| Compound | Symmetry | System | Functional | Remark | Result |
|---|---|---|---|---|---|
| Na2KP | Pmmn | ε_biax = -0.75% in the (001) plane | DFT-HSE06 | - | lowest optical phonon at the zone centre (negative if imaginary) 51.33 cm⁻¹ |
| Ni2CuIn | P4/mmm | - | DFT-HSE06 | doubtful: it includes the strain energy of another functional's geometry | formation energy -0.08 eV per atom |
| Gd2Co2Si3Ge3 | C2 | - | MACE-MPA-0 (machine-learned potential) | - | bulk modulus 125 GPa |
| NbMoAs2 | P3m1 | - | HSE12s | - | calculated band gap 0.00 eV |